{"compound": "pristine monoclinic HfO2(001)", "system": "surface Hf atom (bonded to 5 O; 0.9 Å below the surface's top heavy atom; one of 4 alike)", "method": "r2SCAN ΔSCF on r2SCAN+rVV10 geometries", "remark": "its lab check passed, but had no case like this; the surface is metastable, as it has a lower form; less sure for a transition metal in a compound", "core-level Hf 4f7/2 binding-energy shift (relative to the substrate's own line) [eV]": 0.03, "initial-state part of the Hf 4f7/2 shift (relative to the substrate's own line) [eV]": -0.18, "final-state (screening) part of the Hf 4f7/2 shift (relative to the substrate's own line) [eV]": 0.21}